{"compound": "amorphous InGaZnO4 (cooled at 3 K/ps)", "system": "O atom (bonded to 1 Ga and 3 Zn; 2.75 Å from the defect) at interstitial H (charge -1; as H on metal; nearest metals Zn at 1.8 Å, In at 2.0 Å, Zn at 2.1 Å, Ga at 3.1 Å and Ga at 3.4 Å)", "method": "r2SCAN", "remark": "not checked against measurements; a learned potential made the glass; usually not the lowest form at this charge; includes a lasting rearrangement of the glass; without the cell's charged background, about 0.2 eV higher per unit of positive charge; with the core hole its sign may differ", "O 1s XPS binding energy shift (initial-state approximation) referenced to the mean of all O sites in the defect-free film [eV]": 0.17, "initial-state O 1s core-level binding energy shift relative to the same atom in the defect-free structure [eV]": -0.13}